First-principles data

According to DFT-HSE06, Cu on Ga's site in wurtzite GaN in P63mc (charge +1, spin 3/2, about C3v symmetry, nucleus: Ga with 4 N at 1.93 to 1.97 Å, 3.2 Å from the atom with the most spin, mean of 9 alike) (remark: the isotropic part lacks core polarization) has a smallest-magnitude principal value of the ⁶⁹Ga hyperfine tensor of -20.3 MHz, an intermediate-magnitude principal value of the ⁶⁹Ga hyperfine tensor of -23.5 MHz and a ⁶⁹Ga principal hyperfine coupling constant (largest in magnitude) of -24.4 MHz.
At the DFT-HSE06 level, a Ga monovacancy neighboring Si on the Ga site in monoclinic gallium sesquioxide (charge -1, spin 1/2, on the Ga site with 4 O at a mean 1.84 Å and the Ga site with 4 O at a mean 1.84 Å, about Cs symmetry, nucleus: Ga with 6 O at 1.91 to 2.05 Å, 2.05 Å from the atom with the most spin, mean of 2 alike) (remark: this charge is never the stable one; the isotropic part lacks core polarization) shows a smallest-magnitude principal value of the ⁶⁹Ga hyperfine tensor of -81.2 MHz, an intermediate-magnitude principal value of the ⁶⁹Ga hyperfine tensor of -84.8 MHz and a ⁶⁹Ga principal hyperfine coupling constant (largest in magnitude) of -85.4 MHz.